Computed values

At the MVS level, P substituting for C (next to 5 Al) in Al4Zr2C5 (R-3m) (20% P) shows a density of states within about 0.4 eV of the Fermi energy of 0.123 states/eV per atom.
According to r2SCAN+rVV10, ZrFeCo4 (F-43m) (remark: doubtful: the average over energy may be far from the value at the Fermi level itself, and can even change the other way) has a density of states within about 0.4 eV of the Fermi energy of 0.914 states/eV per atom and an electron spin polarization in an energy window around E$_F$ of -56.97 %.
At the r²SCAN level, an In dopant on a Zn site (InZn) in ZnPdTi$_2$ (F-43m) (1 of 8 replaced) shows a density of states within about 0.4 eV of the Fermi energy of 0.724 states/eV per atom, an electron spin polarization in an energy window around E$_F$ of 54.00 %, a net μ$_{spin}$ per cell of 19.84 μB and a largest atomic spin magnetic moment of 1.277 μB.
According to r2SCAN+SOC, a Nb dopant on a Ta site (NbTa) (6-fold site) in Ta$_4$Zr$_2$C$_5$Si (Pm) (1 of 8 replaced) has a density of states within about 0.4 eV of the Fermi energy of 0.293 states/eV per atom.
According to PBEsol, a neutral Cs vacancy in CsGaP (Immm) (30-atom cell) has a density of states within about 0.4 eV of the Fermi energy of 0.230 states/eV per atom.
According to HSE06, body-centered cubic V has a density of states within about 0.4 eV of the Fermi energy of 1.285 states/eV per atom.
At the HSE06 level, a neutral Rh antisite on the Nb site (RhNb) (site 1 of 7) in Rh$_3$Nb$_{13}$ (Amm2) (simulation box of 32 atoms) shows a density of states within about 0.4 eV of the Fermi energy of 0.643 states/eV per atom.
According to WC, Ti$_5$SiCN$_3$ (Imm2) has a density of states within about 0.4 eV of the Fermi energy of 0.422 states/eV per atom.
At the MS1 level, CuThAsO (P4/nmm) shows a density of states within about 0.4 eV of the Fermi energy of 0.052 states/eV per atom.
According to HSE06, a neutral Ir monovacancy (VIr) in Rh$_9$IrTi$_2$ (P4/mmm) (simulation box of 48 atoms) has a density of states within about 0.4 eV of the Fermi energy of 0.579 states/eV per atom.
At the vdW-DF-cx level, NbNiSi (Pnma) shows a density of states within about 0.4 eV of the Fermi energy of 0.620 states/eV per atom.
At the PBEsol level, a neutral Te antisite on the Ge site (TeGe) in Sc$_7$Ge$_2$Te$_2$ (Imm2) (simulation box of 33 atoms) shows a density of states within about 0.4 eV of the Fermi energy of 1.026 states/eV per atom.
According to HSE06, a Hf dopant on a Zr site (HfZr) in Zr$_3$ScO (R-3m) (1 of 21 replaced) has a density of states within about 0.4 eV of the Fermi energy of 0.716 states/eV per atom.
At the HSE06 level, neutral B in an interstitial position (B$_\text{i}$) in Zr$_4$PN$_2$ (Cmcm) (simulation box of 28 atoms) shows a density of states within about 0.4 eV of the Fermi energy of 0.339 states/eV per atom.
According to SG4, a P dopant on a C site (PC) in AlZr$_3$C$_2$ MAX phase (1 of 12 replaced) has a density of states within about 0.4 eV of the Fermi energy of 0.314 states/eV per atom.
According to optB88-vdW, Mg6IrZn (I4/mmm) has a density of states within about 0.4 eV of the Fermi energy of 0.300 states/eV per atom.
At the r2SCAN+SOC level, Zr$_4$N$_3$ (C2/m) shows a density of states within about 0.4 eV of the Fermi energy of 0.364 states/eV per atom.
At the HSE06 level, an As dopant on a Pb site (AsPb) in PbAu$_2$Yb$_2$ (P4/mbm) (1 of 6 replaced) shows a density of states within about 0.4 eV of the Fermi energy of 0.359 states/eV per atom.
At the r2SCAN+rVV10 level, a P dopant on an O site (PO) (next to 2 Cu) in CuSr$_2$O$_3$ (Immm) (1 of 15 replaced) shows a density of states within about 0.4 eV of the Fermi energy of 0.206 states/eV per atom.
At the PBEsol level, Ni$_4$Co$_5$ (I4/mmm) shows a density of states within about 0.4 eV of the Fermi energy of 1.100 states/eV per atom, an electron spin polarization in an energy window around E$_F$ of -59.41 % and a largest atomic spin magnetic moment of 1.675 μB.
At the HISS level, a N dopant on a C site (NC) (next to 4 Sn) in SnSi$_3$C (Imm2) (1 of 10 replaced) shows a density of states within about 0.4 eV of the Fermi energy of 0.105 states/eV per atom.
According to rev-vdW-DF2, a neutral Bi monovacancy (VBi) in BiPtHf$_6$ (Pm-3) (simulation box of 32 atoms) has a density of states within about 0.4 eV of the Fermi energy of 0.989 states/eV per atom.
According to HSE06, a Pb dopant on a Ge site (PbGe) (4-fold site) in PtCa$_2$Ge$_2$ (C2/m) (1 of 12 replaced) has a density of states within about 0.4 eV of the Fermi energy of 0.326 states/eV per atom.
According to TM, a neutral Sr interstitial (Sr$_\text{i}$) in RhSr$_3$N$_3$ (P6$_3$/m) (simulation box of 28 atoms) has a density of states within about 0.4 eV of the Fermi energy of 0.615 states/eV per atom.